{"formula": "Si", "sg": "Pm-3m", "experiment": "Si (Fd-3m): Poisson's ratio 0.22 (polycrystal, polysilicon)", "xc": "GGA-PBE", "C44 [GPa]": 12.86, "ν_VRH": 0.375}